compound; symmetry; system; method; remark; result
calcium iridium silicide (Ca2Ir2Si); C2/c; -; r2SCAN with spin–orbit coupling; The undoped crystal's own electrons and holes change the coefficient by 10 μV/K or more up to 10²¹ per cm³ at 300 K, up to 10²¹ at 600 K and up to 10²¹ at 900 K, and the second set's often at heavier doping and lower temperature too. Those values, of which some even have their sign reversed, hang on the overlap, and on giving electrons and holes the same relaxation time. HSE06 gives these bands no gap; "Seebeck coefficient S of the undoped material at 300 K along the principal axis of lowest conductivity -6 μV/K; Seebeck coefficient S of the undoped material at 600 K along the principal axis of lowest conductivity -8 μV/K; Seebeck coefficient S of the undoped material at 900 K along the principal axis of lowest conductivity -4 μV/K"
huntite-type YSc3(BO3)4; -; n-type carriers; r2SCAN with spin–orbit coupling; The electrons are so heavy that they may hop rather than move in bands, which the calculation assumes; "S at carrier concentration 1e+18 cm⁻³ and T = 600 K -823 μV/K; S at carrier concentration 1e+19 cm⁻³ and T = 600 K -624 μV/K; S at carrier concentration 1e+20 cm⁻³ and T = 600 K -426 μV/K; S at carrier concentration 1e+21 cm⁻³ and T = 600 K -224 μV/K"
naquite (FeSi); -; iron 2p core state, reference: LaFePO, in space group 129; r2SCAN; -; "binding energy relative to the Fermi level 707.00 eV; shift in binding energy 0.20 eV; initial-state term of the binding energy shift ΔEB 0.19 eV; screening correction to the initial-state core-level shift 0.02 eV"
PrAsO4; I41/a; -; r2SCAN; -; "vibrational free energy F_vib at T = 50 K 71 meV per atom; vibrational free energy F_vib at T = 100 K 70 meV per atom; vibrational free energy F_vib at T = 200 K 61 meV per atom; vibrational free energy F_vib at T = 298 K 44 meV per atom; vibrational free energy F_vib at T = 600 K -41 meV per atom; vibrational free energy F_vib at T = 1000 K -208 meV per atom"
LuPdAs; P-62m; -; r2SCAN with spin–orbit coupling; The undoped crystal's own electrons and holes change the coefficient by 10 μV/K or more up to 10²⁰ per cm³ at 300 K, up to 10²¹ at 600 K and up to 10²¹ at 900 K, and the second set's often at heavier doping and lower temperature too. Those values, of which some even have their sign reversed, hang on the overlap, and on giving electrons and holes the same relaxation time. r2SCAN can close a real gap. HSE06 gives these bands no gap; "intrinsic a-axis thermopower at 300 K -14 μV/K; intrinsic a-axis thermopower at 600 K -8 μV/K; intrinsic a-axis thermopower at 900 K -9 μV/K; intrinsic Scc(300 K) -2 μV/K; intrinsic Scc(600 K) 3 μV/K; intrinsic Scc(900 K) 2 μV/K"
scandium gallium chromium oxide (ScGaCr2O6); R3; at a temperature of 600 K; r2SCAN+U; -; "phonon thermal conductivity 7.5 W/(m·K); kL (no isotope scattering) 7.5 W/(m·K); lattice thermal conductivity at a grain size of 100 nm 5.3 W/(m·K); lattice thermal diffusivity 2.0 mm²/s; constant-volume heat capacity 3.74 MJ/(m³ K); anharmonic phonon line width in % of frequency (heat-capacity-weighted average) 2.6"
barium vanadium selenide (Ba2VSe4); P21/m; -; r2SCAN+U+rVV10 and HSE06; -; ε(0) 12.3
Nb5Si3; I4/mcm; -; r2SCAN; -; "a-axis plasma energy 3.7 eV; plasma frequency ωp along c 3.8 eV"